Simulation summary

Crystal; Symmetry; Method; Remark; Result
AcBS3; Pna21, no. 33; r²SCAN; -; "average QTAIM atomic volume of Ac 23.8 Å³; average QTAIM atomic volume of B 4.3 Å³; average QTAIM atomic volume of S 28.9 Å³"
ErNi9In2; P4/mbm, no. 127; r²SCAN; -; "average QTAIM atomic volume of Er 15.0 Å³; average QTAIM atomic volume of Ni 12.5 Å³; average QTAIM atomic volume of In 16.1 Å³"
LiH6I; Immm, no. 71; r2SCAN+rVV10 shifted to the HSE06 gap; -; "index of refraction along a at a wavelength of 589 nm 1.54; index of refraction for b-polarized light (589 nm) 1.70; RI at 589 nm (along c) 1.54"
Co3GaGe2; P6/mmm; r²SCAN; -; volume 14 Å³/atom
Ta2VB6; P6/mmm, no. 191; r²SCAN; -; E_form -0.7 eV/atom
Y6Ni2Ir; Immm; r²SCAN; -; "free-carrier plasma frequency 1.66 eV; root-mean-square Fermi velocity 1.81 ×10⁵ m/s; ρλ 35.6 ×10⁻¹⁶ Ω m²; plasma frequency along the direction where it is lowest 1.42 eV; ω_p,max 1.86 eV; figure of merit ρλ along the optimal transport axis 31.2 ×10⁻¹⁶ Ω m²"
YMgZn; P-62m, no. 189; r²SCAN; metallic, and in good metals electrons carry most of the heat; "electronic thermal conductivity κ_e at 300 K estimated using the Wiedemann-Franz law 16 W/m·K; Pugh's ratio B/G 2.11; P-wave velocity V_P 4.68 km s⁻¹; S-wave velocity V_S 2.52 km s⁻¹; average sound speed v_avg 2.82 km s⁻¹; Debye temperature 297 K; minimum lattice thermal conductivity 0.68 W/m·K"
Na2(UO2)3(P2O7)2; P-1, no. 2; r²SCAN; -; E_form -2.8 eV/atom
Sc5TiNi6; Immm; r²SCAN; -; E_form -0.4 eV/atom
Ba3Sr3Sb2As4; P-62m, no. 189; r2SCAN+rVV10; -; "hole effective mass in the ab plane 0.97 m₀; effective mass of holes in the c direction 0.47 m₀"
Ca3Ga4Ge2; P-62m, no. 189; r²SCAN; -; theoretical band-gap energy 0.0 eV
La3Zn4In2; C2/m, no. 12; r²SCAN; -; "EFG tensor eigenvalue V_zz for In 8.65 ×10²¹ V/m²; η_Q(In) 0.03; magnitude of e²qQ/h at the In site 161 MHz; frequency of the uppermost In NQR line 26.9 MHz"
La5PdBi2; Pnma, no. 62; r2SCAN+rVV10; -; "n(Bi 6s) per atom summed over filled states 1.6; occupied Bi 6s band center relative to the Fermi level -10.97 eV; n(Bi 6p) per atom summed over filled states 3.6; occupied Bi 6p band center relative to the Fermi level -2.56 eV"
SrAg2Te2; Pnma, no. 62; r2SCAN+rVV10; -; theoretical direct band gap with SOC 0.97 eV
C7H7NO3; P-1; r2SCAN+rVV10 shifted to the HSE06 gap; -; "direct absorption onset at α = 1 μm⁻¹ 3.46 eV; theoretical E_onset − E_g 0.04 eV; direct absorption onset at α = 10 μm⁻¹ 3.57 eV; optical absorption coefficient for vertical transitions at a wavelength of 589 nm 0.00 per μm; limiting efficiency of a 0.5-micrometre-thick solar cell based on the direct absorption spectrum 1.4 %"
CaGe2NbO7; C2; r²SCAN; -; "effective mass of holes at an angle of 15° to [101] 5.6 m₀; hole effective mass along [010] 32 m₀; effective mass of holes at an angle of 6° to [10−1] 36 m₀"
Hf3CoPd2Zn3; P-62m, no. 189; r²SCAN; -; "absorptive part of the interband relative permittivity at 3 eV 19; absorptive part of the interband relative permittivity at 5 eV 9.3"
MgIr4Ga3; P4/mmm; r²SCAN; -; "unscreened Drude plasma energy 5.60 eV; smallest eigenvalue of the unscreened plasma frequency tensor 5.40 eV; lowest plasmon excitation energy 19.96 eV; solar absorptivity of the opaque material 46 %; light transmittance τ_v of a 10 nm layer 29 %; hyperbolic window width 0.00 eV"
Ti2MoPt; P4/mmm; r²SCAN; -; "hyperbolic window width 0.00 eV; mean imaginary dielectric constant ε₂ due to interband transitions at wavelengths of 800 to 2500 nm 37"
bobierrite (Mg3(PO4)2·8H2O); -; r2SCAN+rVV10; -; E_form -1.7 eV/atom
RbV2MoO8; P-1; HSE; -; theoretical band-gap energy 1.4 eV
V2FeNi5; Pbam, no. 55; r²SCAN; -; "average QTAIM atomic volume of V 9.3 Å³; average QTAIM atomic volume of Fe 11.3 Å³; average QTAIM atomic volume of Ni 11.8 Å³"
CaTiN2; R-3m, no. 166; r²SCAN; -; "electron effective mass for density of states calculations 0.99 m₀; effective conduction band density of states (300 K) 2.5e+19 cm^-3; energy separation between the two lowest conduction bands 2.47 eV; hole effective mass 0.41 m₀; m*_DOS,h 0.71 m₀; valence-band effective DOS at 300 K 1.5e+19 cm^-3"
Sr2Pd3; Immm, no. 71; r²SCAN; -; "average QTAIM atomic volume of Sr 19.4 Å³; average QTAIM atomic volume of Pd 26.0 Å³"
SrMoF6; R-3, no. 148; r2SCAN+U; -; "valence-band effective DOS at 300 K 1.4e+21 cm^-3; spacing between the uppermost valence band and the next one of like spin 0.00 eV"
BaSrAuGe2Si; Fmmm, no. 69; r²SCAN; -; "dip position in the reflection spectrum 420 nm; reflectance at the dip 39 %"
Ac(OH)2Cl; P21/m; HSE; -; theoretical band-gap energy 6.4 eV
CaMg2SbN; P4/mmm, no. 123; r²SCAN; -; "energy above the convex hull 85 meV per atom; cohesive energy of the solid 3.48 eV/atom; density 4.02 g/cm3; formation energy with SOC -0.911 eV/atom"
TbB2C2; P4/mbm, no. 127; r²SCAN; -; "free-carrier plasma frequency 5.28 eV; root-mean-square Fermi velocity 7.86 ×10⁵ m/s; ρλ 15.0 ×10⁻¹⁶ Ω m²; plasma frequency along the direction where it is lowest 5.23 eV; ω_p,max 5.30 eV; figure of merit ρλ along the optimal transport axis 14.0 ×10⁻¹⁶ Ω m²"
trigonal hafnium molybdate; P-31c, no. 163; r2SCAN+rVV10; -; "single-crystal elastic constant C11 97.0 GPa; single-crystal elastic constant C12 40.4 GPa; single-crystal elastic constant C13 21.0 GPa; single-crystal elastic constant C33 28.5 GPa; single-crystal elastic constant C44 15.8 GPa; single-crystal elastic constant C15 -2.8 GPa"
LiZr4S8; F-43m, no. 216; r²SCAN; -; "n(Zr 4d) per atom summed over filled states 2.6; n(S 3p) per atom summed over filled states 4.7; occupied S 3p band center relative to the Fermi level -3.90 eV"
TiNb6In2; C2/m, no. 12; r²SCAN; -; "Ti 3d projected DOS at the Fermi level (states/eV per Ti atom) 1.06; Nb 4d projected DOS at the Fermi level (states/eV per Nb atom) 0.75; In 5s projected DOS at the Fermi level (states/eV per In atom) 0.053; In 5p projected DOS at the Fermi level (states/eV per In atom) 0.32"